Computed values

Within PBEsol on HSE06 geometries, a germanium atom occupying a zirconium lattice site neighboring an yttrium atom occupying a zirconium lattice site in monoclinic zirconia (charge 0, spin 1/2, about C1 symmetry, nucleus: Zr with 7 O at 2.02 to 2.36 Å, 2.12 Å from the atom with the most spin) (remark: a lower, rearranged state exists; the isotropic part lacks core polarization) is found to have a ⁹¹Zr dipolar hyperfine term T (A∥ = a_iso + 2T) of -0.98 MHz.